- GeSiO4(010) in Cmmm, slab thickness = 9.2 Å: GGA-PBE theoretical lowest direct band-gap energy E_dir 1.982 eV
- ilmenite-type NbLiO3: GLLB-SC theoretical energy band gap 6.50 eV; vs experiment: NbLiO3 (R3c): optical gap = 3.78 eV (single crystal, indirect, non-reduced crystal, optical absorption)
- beta-AlNaO2(010), slab thickness = 10.6 Å: GGA-PBE γ_surf 1.36 J/m2
- NbSi3C4 in R3m, neutral carbon vacancy (V_C) (site 2 of 4), 32-atom supercell: rev-vdW-DF2 (remark: doubtful: the average over energy may be far from the value at the Fermi level itself, and can even change the other way) density of states within about 0.4 eV of the Fermi energy 0.259 states/eV per atom
- In2Co4ZrHfSc2 in Amm2: LDA mass density 8.711 g/cm^3, average nearest-neighbor distance 2.546 angstrom, a-axis length 3.269 angstrom, length of lattice vector b 9.962 angstrom, lattice parameter c 9.658 angstrom, average distance between Zr and its 6 nearest neighbours 2.626 angstrom
- W3NbS4Se4 in Pm, neutral selenium antisite on the tungsten site (Se_W) (next to 2 S and 4 Se), 24-atom supercell: PBE+D3(BJ) average outward breathing displacement of the defect's nearest neighbours 0.092 angstrom, maximum displacement of a host atom from its unrelaxed position 0.177 angstrom
- wurtzite ZnSe in P63mc, (10-10) surface, 13.8 Å film: GGA-PBEsol electron affinity χ 4.06 eV; vs experiment: ZnSe (cubic, F-43m): electron affinity = 4.09 eV
- SnHfO4(010) in P21/c, slab thickness = 7.2 Å: r²SCAN electron affinity χ 5.15 eV
- L10 PtNi(110) in P4/mmm, slab thickness = 7.7 Å: LDA (VWN) density of states within about 0.2 eV of the Fermi energy 1.770 states/eV per atom, spin polarisation in the vicinity of the Fermi level -46.66 %, max. atomic spin moment m_s 0.743 μB
- α-quartz GeO2 in P3221, (0001) surface, 15.2 Å film: HSE06@PBE electron affinity χ 4.39 eV
- BiInAg2Li4 in R3m, neutral silver vacancy (V_Ag) (next to 1 Bi, 3 In and 10 Li), relative to the pure elements, supercell of 32 atoms: PET-OMat-S (machine-learned potential) ΔE_f 0.91 eV
- Bi4S3Te3 in P1, neutral tellurium vacancy (V_Te) (next to 6 Bi), relative to the pure elements, supercell of 30 atoms: LDA (remark: doubtful: it includes the strain energy of another functional's geometry) ΔE_f 1.54 eV